{"compound": "Sc-doped rocksalt AlN with 33.3% of the cation sites substituted", "system": "stress-free, Al₃₂Sc₁₆N₄₈ SQS supercell, one configuration", "method": "r2SCAN+rVV10", "remark": "this method missed its lab check", "energy above the wurtzite phase [meV per formula unit]": 117.7}
{"compound": "adsorbed NH₂ + adsorbed O → adsorbed NH + adsorbed OH on Ru/Si-terminated CsCl-type RuSi(110)", "method": "rev-vdW-DF2", "N-H bond length in the transition state (breaking bond) [angstrom]": 1.35, "dTS(H-O), forming bond [angstrom]": 1.18, "TS imaginary mode frequency with a frozen slab (absolute value) [cm-1]": 1018, "net atomic Bader charges summed over the adsorbate in the transition state [e]": -1.93, "ZPE difference between transition state and initial state [eV]": -0.14}
{"compound": "gaseous BH2I", "system": "name: iodoborane", "method": "ωB97M-V without VV10//ωB97X-D3(BJ)", "permanent dipole moment [D]": 0.48}
{"compound": "amorphous 2:2:1 indium-gallium-zinc oxide", "system": "O atom (bonded to 3 In and 1 Zn at 1.99 to 2.25 Å), quenched structure 5, no defects", "method": "LAK on r2SCAN geometries", "remark": "such values missed their lab check; a learned potential made the glass", "C_Q(¹⁷O) [MHz]": 2.49}
{"compound": "amorphous In-Ga-Zn oxide (In:Ga:Zn = 1:3:6)", "system": "O atom (bonded to 1 Ga and 3 Zn; 3.58 Å from the defect) at an O vacancy (charge +2; the missing O was bonded to 1 In and 2 Zn; nearest metals In at 2.3 Å, Zn at 2.6 Å, Zn at 2.9 Å, Zn at 2.9 Å and Zn at 3.1 Å)", "method": "r2SCAN", "remark": "such values missed their lab check; a learned potential made the glass", "C_Q(¹⁷O) [MHz]": -2.30, "asymmetry parameter η of the electric field gradient tensor": 0.60}
{"compound": "the reaction SiH3CH2CHCH2* → CH2CHCH2* + SiH3* on Si-terminated IrSi(011) (axes b < a < c)", "method": "r2SCAN+rVV10//rev-vdW-DF2", "remark": "the same calculation in rev-vdW-DF2 missed its lab check; it probably has a faster way to split", "transition-state energy referenced to the vapour-phase reactant [eV]": -0.21}
{"compound": "gas-phase reaction Ti(tBu)(NMe2)3 → TiH(NMe2)3 + Me2C=CH2", "method": "ωB97M-V//PBE0-D3(BJ)", "remark": "not checked against measurements", "ΔH‡_298K for a single step [kJ mol⁻¹]": 153.5, "ΔG^‡ for one step at 298 K, 1 bar [kJ mol⁻¹]": 155, "ΔG^‡ for one step at 500 K, 1 bar [kJ mol⁻¹]": 156, "ΔG^‡ for one step at 700 K, 1 bar [kJ mol⁻¹]": 157}
{"compound": "amorphous 3:1:2 indium-gallium-zinc oxide", "system": "O atom (neighbours Zn at 1.92 Å (which has 4 O), Zn at 1.97 Å (4 O), Zn at 2.06 Å (5 O), In at 2.14 Å (5 O)), quenched structure 3, no defects", "method": "r2SCAN", "remark": "not checked against measurements; a learned potential made the glass", "O 1s binding energy shift in the initial-state approximation, relative to the O mean in the pristine film [eV]": -0.37}
{"compound": "amorphous InGaZnO4 of low density (5.53 g/cm³)", "system": "Ga atom (neighbours O at 1.81, 1.81 and 1.87 Å; H at 1.66 Å; nearest metal Zn at 3.03 Å; 1.66 Å from the defect) at an O vacancy holding one H (charge +1; as H on metal; the missing O was bonded to 2 In and 1 Ga; nearest metals Ga at 2.0 Å, In at 2.1 Å, In at 2.7 Å, Ga at 3.0 Å and Zn at 3.3 Å)", "method": "LAK on r2SCAN geometries", "remark": "such values missed their lab check; a learned potential made the glass", "⁷¹Ga quadrupolar coupling constant C_Q [MHz]": 16.4, "asymmetry parameter η of the electric field gradient tensor": 0.64}
{"compound": "H interstitial in amorphous In-Ga-O (In:Ga = 3:1)", "system": "180-atom supercell, sample 1", "method": "HSE06 (relaxed in HSE06) + transition-state theory with r2SCAN prefactors", "remark": "a learned potential made the glass; the activation energy is too high, to judge by measurements", "Ea from an Arrhenius fit of the defect diffusivity over 100–400 °C, charge state +1 [eV]": 1.23, "log10 of the frequency factor D0 for diffusion in cm²/s, charge +1, 100–400 °C": -1.3}
{"compound": "freestanding HfO₂ membrane with (110) faces and 8 cation layers, derived from the polar oIII polymorph (Pca2_1)", "system": "polar c axis, coverage of 5 H₂O per 36 Å² on each face", "method": "one-shot HSE06 on r2SCAN+rVV10 orbitals and geometries", "remark": "this method missed its lab check; some molecules are loosely bound and turn easily; sensitive to the arrangement of H; the k-mesh can miss a band edge", "bulk-referenced ionization potential on the side with the higher vacuum level [eV]": 6.67, "E_vac − E_VBM(bulk) on the side with the lower vacuum level [eV]": 6.48}
{"compound": "bare Co(0001)", "system": "Ga atom (in CH3Ga; bonded to C, and to 3 Co of the surface) of reacted GaMe3 (split into CH3Ga (on Co) and 2 × CH3 (on Co)), coverage 1.19 per nm²", "method": "r2SCAN on r2SCAN+rVV10 geometries", "remark": "other products may be lower", "Bader effective charge of gallium in the ground state [e]": 0.58, "Bader charge of Ga with the core hole (hole charge included) [e]": 0.39, "change in adsorbate Bader electron population from the ground state to the core-hole state (overestimates electron transfer)": 1.15}
{"compound": "amorphous Al₂O₃ with 7.2 OH/nm²", "system": "reaction [CHO2]* + MoO2Cl2 → Cl* + [CHO2]MoO2Cl* at a full inhibitor layer of HCOOH (bound by HCOOH + OH* → CHO2* + H2O; 4.5 per nm²), less one molecule per cell,, 1.11 nm² supercell, gas pressure 10 Pa", "method": "transition-state theory on HSE06-D3(BJ)//r2SCAN+rVV10", "remark": "not checked against measurements; one patch of a glass that a learned potential made; other bonds change too; the slab has a lower form; with estimated vibrations", "log10[k(400 °C)/s⁻¹] for the adsorbed precursor state reacting": 5.9}
{"compound": "hydroxylated monoclinic ZrO2(-111), with 4.5 bridging OH per nm²", "system": "surface Zr atom (bonded to 6 O, and to S of the adsorbate; 1.7 Å below the adsorbate-free surface's top heavy atom; one of 2 alike) beside the adsorbed product of the step OH* + EtSH → SEt* + H2O, coverage 0.75 per nm²", "method": "HSE06 ΔSCF on r2SCAN+rVV10 geometries", "remark": "its lab check passed, but had no case like this; its calibration, in a metal, may not carry over; the product may have lower forms; less sure for a transition metal in a compound", "Zr 3d5/2 core ionization energy (relative to the vacuum level of the surface with no adsorbate, calibrated using one experimental peak) [eV]": 186.01}
{"compound": "amorphous In-Zn-O (In:Zn = 1:3) containing one interstitial O₂ molecule", "system": "EF at CBM, vs. O₂(g), site bordering a void, molecular O₂ with S = 1 for q = 0, one O without metal bonds, the other with O–Zn bond length 2.27 Å", "method": "DD-PBE0", "remark": "a learned potential made the glass; not checked against measurements, and a related check on crystals missed; without dispersion; one site in one model", "E_form, charge state 0 [eV]": 1.47, "E_form, charge state -1 [eV]": 0.21}
{"compound": "CH₃CHC(O)CHCCHCHC* → CH₃CHC(O)CHC* + CHCHC* on Ru(0001)", "method": "harmonic transition-state theory on RPBE//rev-vdW-DF2", "log10 of the forward rate coefficient in s⁻¹ at 200 °C": 2.5, "log10 of the forward rate coefficient in s⁻¹ at 300 °C": 4.4, "log10 of the forward rate coefficient in s⁻¹ at 400 °C": 5.7, "log10 of the site-normalized backward rate constant in s⁻¹ at unit coverages, 300 °C": 5.3}
{"compound": "β-Si3N4(0001) with 6.0 OH and 6.0 NH per nm², carrying the product of O-H* + Ru(tmm)(CO)3 → O-Ru(CO)3(tmm·H)*", "system": "H2 adsorbed, 1.50 nm² cell", "method": "transition-state theory on r2SCAN+rVV10", "remark": "not checked against measurements; the slab has a lower form", "log10(A_des / s⁻¹) for molecular desorption at 250 °C": 12.7, "log10 k_des (k_des in s⁻¹) for desorption of the intact molecule at 150 °C": 12.9, "log10 k_des (k_des in s⁻¹) for desorption of the intact molecule at 250 °C": 12.9, "log10 k_des (k_des in s⁻¹) for desorption of the intact molecule at 350 °C": 12.9, "log10 k_des (k_des in s⁻¹) for desorption of the intact molecule at 450 °C": 12.8}
{"compound": "face-centred cubic iridium (100) surface carrying one fluorine adatom per surface cell", "system": "slab cell with in-plane area A = 118 Å^2", "method": "PBEsol + Boltzmann transport", "remark": "the same calculation in r2SCAN missed its lab check", "1 - p (0 for a specular surface)": 0.382, "Δρ·d per surface, thick-film limit [μΩ cm nm]": 2.80, "per-defect diffuse scattering cross section [Å²]": 14.1, "Δ(ρt) relative to the clean surface, per defect per nm² [μΩ cm nm]": 1.03}
{"compound": "TiN", "space_group": "Fm-3m, no. 225", "system": "tensile axis ∥ [221], all other σij = 0", "method": "r2SCAN", "remark": "past the first instability in r2SCAN", "volume change at 15% tensile strain [%]": 8.4, "volume change at 17.5% tensile strain [%]": 9.9, "volume change at 20% tensile strain [%]": 11.3, "volume change at 22.5% tensile strain [%]": 12.8, "volume change at 25% tensile strain [%]": 14.6, "volume change at 27.5% tensile strain [%]": 16.5}
{"compound": "short-circuited Pt(001)/PbTiO₃(001)/Pt(001) capacitor with a tetragonal P4mm film", "system": "16 cation planes thick, ending in TiO2 below and PbO above, fcc Pt strained to fit the film, abrupt single-domain model, polarized toward the top interface, at the interface that the polarization points toward", "method": "r2SCAN+rVV10", "remark": "not checked against measurements", "interplanar distance from the film's interfacial cation layer to the nearest electrode plane [angstrom]": 2.67, "out-of-plane buckling of the electrode's atomic layer adjacent to the film [angstrom]": 0.03, "total Bader charge in the interface-side half of the electrode slab [e/nm²]": -2.18, "mean Bader charge q_Bader of the film's outermost O [e]": -1.15, "largest outward offset of the film's O from its terminal cation layer [angstrom]": -0.51}
{"compound": "gaseous CrBr4⁺", "system": "doublet, cation of: chromium tetrabromide", "method": "B2GP-PLYP-D3(BJ)//ωB97X-D3(BJ)", "remark": "a ground state's spin is unsure; spin-contaminated", "electronic spin-state splitting E_quartet − E_doublet [eV]": 1.15}
{"compound": "adsorbed gold cluster of 5 atoms on the clean Ta-terminated θ-TaN(0001) surface", "system": "not reacted with the substrate", "method": "r2SCAN+rVV10", "remark": "this method missed its lab check; the program warned about an electronic state; the slab's magnetism may be an artefact", "energy of the heaped or upright form less the flat-lying form [eV]": 1.26}
{"compound": "N on O's site in amorphous In-Ga-Zn oxide (In:Ga:Zn = 5:1:3)", "system": "at an O site originally bonded to Zn at 2.10 Å, In at 2.10 Å, In at 2.12 Å, In at 2.33 Å", "method": "HSE06", "remark": "a learned potential made the glass; not checked against measurements, and a related check on crystals missed; a single hole may be bound too weakly; one site in one model", "donor ionization energy (+/0) [eV]": 0.93, "E_CBM - E(0/-) [eV]": 0.98, "E(+/0) - E_VBM [eV]": 1.33, "acceptor ionization energy (0/-) [eV]": 1.28}
{"compound": "a regular Zn-O bond near the interface of amorphous HfO2 on amorphous InGaZnO4", "system": "0.4 Å into the amorphous HfO2 from interface 1, total charge 0, reaction: among the atoms of Zn-O + HF, a step that breaks Ga-O, Ga-O, Zn-O, Zn-O, O-H, Hf-O and Hf-O and forms Zn-O, O-H and Hf-O", "method": "RPBE", "remark": "one path at one site in one model; not checked against measurements", "reaction energy, ΔE [eV]": 0.02}